When Ni3IrSi4 in R3 is calculated with r2SCAN+rVV10, the density of states within about 0.4 eV of the Fermi level is 0.266 states/eV per atom. We ran GGA-PBEsol on a neutral selenium-on-tellurium antisite defect (site 2 of 3) in ordered FeTe1.5Se0.5 in Pm (24-atom simulation cell) and found that its density of states within about 0.4 eV of the Fermi level is 0.326 states/eV per atom. When an arsenic atom occupying a vanadium lattice site in A15 V3Ge (substitution level 1/24) is calculated with HSE06, the density of states within about 0.4 eV of the Fermi level is 0.563 states/eV per atom. We ran r2SCAN+SOC on neutral interstitial nitrogen in InPt3 in C2/m (32-atom simulation cell) and found that its density of states within about 0.4 eV of the Fermi level is 0.536 states/eV per atom.